Computed values

[evGW0@r2SCAN] cubic PbZrO3: calculated band gap Eg = 2.76 eV